Calculated properties

R-3m NaScO2(0001) on a Fd-3m Ge(110) substrate, fit 2 by r²SCAN+rVV10 with HSE06 band edges => VBO (film − the substrate) -1.01 eV, CBO (film − the substrate) 4.11 eV
P2_1/m HfSe3(001) on a Fm-3m MgS(100) substrate by r²SCAN+rVV10 with HSE06 band edges => VBO (film − the substrate) -0.0662 eV, CBO (film − the substrate) -3.07 eV
P-3m1 BaMg2Sb2(0001) on P-3m1 La2O2S(0001), fit 2 by r²SCAN+rVV10 with HSE06 band edges => VBO (film − the substrate) 2.73 eV, CBO (film − the substrate) -0.186 eV
I-42d CuGaSe2(110) on a F-43m AlP(110) substrate by r²SCAN+rVV10 with HSE06 band edges => VBO (film − the substrate) 0.666 eV, CBO (film − the substrate) -0.236 eV
F-43m ThNiSn(110) on F-43m GaAs(110) by r²SCAN+rVV10 with HSE06 band edges => VBO (film − the substrate) 0.305 eV, CBO (film − the substrate) -0.769 eV
P4/nmm SrHBr(001) on P-1 Nb2Se9(001) by r²SCAN+rVV10 with HSE06 band edges => VBO (film − the substrate) -0.702 eV, CBO (film − the substrate) 2.59 eV
Fm-3m KCl(110) on an I-42d CuInSe2(101) substrate by r²SCAN+rVV10 with HSE06 band edges => VBO (film − the substrate) -3.08 eV, CBO (film − the substrate) 2.77 eV
Fm-3m Cs2TeCl6(100) on C2/c GdNbO4(010) by r²SCAN+rVV10 with HSE06 band edges (remark: 4f levels left out) => VBO (film − the substrate) 1.29 eV, CBO (film − the substrate) -0.707 eV
Fd-3m Si(110) on F-43m BeTe(110) by r²SCAN+rVV10 with HSE06 band edges => VBO (film − the substrate) 0.249 eV, CBO (film − the substrate) -1.02 eV
Pnma MoO3(100) on a Fm-3m NaH(100) substrate by r²SCAN+rVV10 with HSE06 band edges => VBO (film − the substrate) -1.98 eV, CBO (film − the substrate) -3.67 eV
Fm-3m MgO(100) on a Pnnm InS(010) substrate by r²SCAN+rVV10 with HSE06 band edges => VBO (film − the substrate) 0.380 eV, CBO (film − the substrate) 5.19 eV
P4mm PbTiO3(210) on a Pm-3m Mg3NF3(100) substrate by r²SCAN+rVV10 with HSE06 band edges => VBO (film − the substrate) 0.403 eV, CBO (film − the substrate) -2.22 eV